1. trigonal Ag2AuNi3 (space group P-3m1): PBE largest spin moment on one atom 0.199 μB, Drude plasma energy (mean over directions) 4.326 eV, Drude plasma energy (in the basal plane) 4.130 eV, Drude plasma energy (along c) 4.694 eV, resistivity times mean free path, ρλ (mean over directions) 9.554 10⁻¹⁶ Ω m², resistivity times mean free path, ρλ (in the basal plane) 10.04 10⁻¹⁶ Ω m²
2. monoclinic ordered Mg0.25Cd0.75Te (space group Cm), Cm order with 46% unlike pairs: LDA (remark: doubtful: it includes the strain energy of another functional's geometry) energy relative to the Pm order 0.093 meV/atom